Simulation summary

r2SCAN on HSE06 geometries gives a Br-for-O substitution (BrO) in cubic In2O3 (charge +2, spin 1/2, about C1 symmetry, nucleus: In with 6 O at 2.13 to 2.28 Å, 2.28 Å from the atom with the most spin) (remark: the isotropic part lacks core polarization) an A_iso(¹¹⁵In) of -56.6 MHz and a ¹¹⁵In dipolar hyperfine coupling T (A∥ = A_iso + 2T) of -1.91 MHz.